compound & space group & theory & result \\
\hline
lanthanum silver oxide (La$_2$AgO$_2$) & I4/mmm & r2SCAN & formation energy -2.6 eV per atom \\
rubidium palladium oxide (Rb$_4$PdO$_4$) & C2/m & r2SCAN & theoretical band gap 0.0 eV \\
Fe2AlGe & Fm-3m & r2SCAN & bulk modulus 121 GPa \\
PbYbF5 & C2/c & HSE06 & theoretical band gap 5.3 eV \\
intermetallic ScTaRh$_6$ & Fm$\bar{3}$m & r2SCAN & absorption of a small sphere in water (400 to 700 nm) 9.9 μm²/μm³; absorption of a small sphere in water (700 to 1350 nm) 3.1 μm²/μm³ \\
intermetallic TaV$_6$Al & Amm2 & r2SCAN & plasma frequency 2.89 eV; rms Fermi velocity 2.09 ×10⁵ m/s; resistivity times mean free path 14.1 ×10⁻¹⁶ Ω m²; lowest plasma frequency 2.34 eV; highest plasma frequency 3.57 eV; resistivity times mean free path along best axis 10.2 ×10⁻¹⁶ Ω m² \\
manganese niobium oxide (MnNbO$_4$) & I$\bar{4}$m2 & r²SCAN+U & colour CIELAB (L*) 47; colour CIELAB (a*) 3; colour CIELAB (b*) -11; colour CIELAB (C*) 11 \\
HfCu & P4/nmm & r2SCAN & interband ε2 (3 eV) 18; interband ε2 (5 eV) 9.0 \\